First-principles data

compound, space group, system, functional, remark, result, expt.
monoclinic FeRuO4, "P21/c, No. 14", "(10-1) surface plane, terminated by 2 O over FeRu", r²SCAN, -, E − E_VBM of occupied surface states 0.15 eV; tensile surface stress τ averaged over in-plane directions 1.0 N/m, -
orthorhombic Ca2HfS4, "Cmmm, No. 65", "(010) surface plane, terminated by a half-occupied layer of HfS2 over S, from the bulk band edges", r²SCAN, -, EA 4.25 eV, -
Mn3Al10, P63/mmc, dilute Si solute, r²SCAN, it replaces Al; with a chemical potential of -0.1 eV for the replaced atom, enthalpy of solution from the pure element -0.33 eV, -
beta-FeB, Pnma, "(210) surface, ending in B over Fe", r²SCAN, -, WF 5.03 eV, FeB (Pnma): work function = 3.6 eV
LiAuF4, C2/c, Li vacancy, HSE06, further charges may be stable, acceptor ionization energy (0/1-) 0.62 eV; (0/1-) defect level below the bottom of the conduction band 3.72 eV, -
monoclinic Ca4GeN4, "P21/c, No. 14", "(001) surface plane, terminated by Ca over N", r²SCAN, -, surface formation energy 0.99 J/m^2, -
orthorhombic Ca4MgSi2N6, "Fddd, No. 70", "Al-on-Mg substitution, growth conditions giving the lowest defect formation energy", r2SCAN with HSE06 band edges, -, E_form at the VBM (q = +1) -0.93 eV, -
monoclinic SrRuO3, "P21/m, No. 11", "(001) surface plane, terminated by O over Sr", r²SCAN, -, surface formation energy 1.33 J/m^2, -